Simulation summary

Compound & Space group & Method & Remark & Result & lab value \\
\hline
HoFeC2 & Amm2 & DFT (r2SCAN) & - & K$_0$ 162 GPa & - \\
orthorhombic Sc$_2$Se & Pnma & DFT (r2SCAN) & - & theoretical density 4.55 g/cm3; decomposition energy ΔE$_d$ (compound minus competing phases) 88 meV per atom; energy of cohesion 4.66 eV per atom; electronic DOS g(E$_F$) 0.62 per eV per atom & - \\
orthorhombic Y$_2$Ni$_3$Si$_5$ & Ibam & DFT (r2SCAN) & - & minimum over directions of the r2SCAN phonon-limited resistivity ρ at 300 K 19.24 micro-ohm cm & - \\
trigonal V$_3$WAl$_2$C$_2$ & P3m1 & anisotropic Eliashberg theory in r2SCAN & - & r2SCAN superconducting critical temperature from the anisotropic Eliashberg equations 0.0 K & - \\
orthorhombic NdTh$_2$As$_3$ & Immm & r2SCAN+rVV10 & - & mean atomic volume 27.0 Å^3/atom & - \\
monoclinic Ca$_2$Sn$_3$O$_8$ & C2/m & r2SCAN with independent particles and HSE06's gap, at long wavelengths & - & long-wavelength birefringence in the independent-particle approximation 0.044; independent-particle refractive index in the long-wavelength limit 1.82 & - \\
orthorhombic KAg$_2$SbSe$_4$ & Ama2 & r2SCAN+rVV10 & - & calculated electronic band gap 0.00 eV & - \\
hexagonal Ti$_3$SiN$_2$ & P6$_3$/mmc & DFT (PBEsol) & - & resistivity ρ at 300 K 45.3 micro-ohm cm & - \\
monoclinic Cu$_2$GaAlSe$_2$S$_2$ & C2 & DFT (r2SCAN) & - & magnetization M 0.00 Bohr magnetons per atom & - \\
orthorhombic La$_2$PbGe$_2$ & Cmmm & r2SCAN+rVV10 & - & magnetization M 0.00 Bohr magnetons per atom & - \\
monoclinic Ag$_2$ZnSiSe$_3$S & Cm & hybrid DFT (HSE06) & - & mean atomic volume 23.5 Å^3/atom & - \\
cubic spinel ZnV$_2$O$_4$(210) & - & DFT (r2SCAN) & - & surface energy σ 1.69 J m⁻² & - \\
cubic Er$_4$PtCd & F$\bar{4}$3m & DFT (r2SCAN) & 4f moments left out & magnetization M 0.00 Bohr magnetons per atom & - \\
scheelite-type strontium molybdate(VI) & - & r2SCAN with independent particles and HSE06's gap, at long wavelengths & - & long-wavelength birefringence in the independent-particle approximation 0.044; independent-particle refractive index in the long-wavelength limit 1.98 & refractive index = 1.94 (scheelite, single crystal) \\
tetragonal Ga$_2$TeS$_2$ & I4$_1$md & hybrid DFT (HSE06) & - & calculated electronic band gap 3.05 eV & - \\
cubic Sc$_3$MgRh$_4$(321) & Im$\bar{3}$m & DFT (r2SCAN) & - & surface energy σ 1.99 J m⁻² & - \\
orthorhombic Mn$_2$CoSn$_3$ & Cmmm & DFT (r2SCAN) & - & highest magnetic moment on any atom 3.46 μ_B; magnetisation μ$_{0M}$ 0.81 T; abs((N_↑ − N_↓)/(N_↑ + N_↓)) at E$_F$ 11 %; energetic preference for ferromagnetism over the lowest-lying alternative ordering 12 meV per magnetic atom & - \\
orthorhombic palladium monosilicide & - & r2SCAN, quasi-harmonic to first order & - & r2SCAN-calculated average linear thermal expansivity at T = 300 K 10.2 ppm/°C; mean α$_L$ (r²SCAN, 300–1000 K) 10.9 ppm/°C; thermodynamic Gruneisen parameter γ$_{th}$ at T = 300 K from the r2SCAN meta-GGA 1.89; (∂P/∂T)_V at 300 K (r2SCAN) 4.83 MPa/K & linear thermal expansion coefficient = 16 10⁻⁶/K \\
monoclinic CsHg$_2$Cl$_5$ & P2$_1$/m & r2SCAN+rVV10 & - & calculated electronic band gap 2.83 eV & - \\
cubic yttrium hexaboride & Pm$\bar{3}$m & DFT (PBEsol) & - & formation energy from the elements -0.40 eV per atom & - \\
orthorhombic Sc$_5$Pd$_4$Si$_6$ & Immm & r2SCAN+rVV10 & - & width of the energy window where the principal components of Re ε differ in sign 0.00 eV; CIELAB chroma 1; CIELAB lightness 76; CIELAB red–green component -1; CIELAB b* 1; lowest plasma energy E$_p$ over electric-field directions 1.56 eV & - \\
orthorhombic BaMnS$_2$ & Pnma & r2SCAN+rVV10 & - & mean atomic volume 25.0 Å^3/atom & - \\
tetragonal Fe$_8$Co(631) & I4/mmm & DFT (r2SCAN) & - & surface energy σ 2.67 J m⁻² & - \\
tetragonal Sr$_2$NiIr$_2$ & P4/mbm & DFT (r2SCAN) & - & theoretical density 9.81 g/cm3; decomposition energy ΔE$_d$ (compound minus competing phases) 280 meV per atom; energy of cohesion 4.51 eV per atom; electronic DOS g(E$_F$) 0.59 per eV per atom & - \\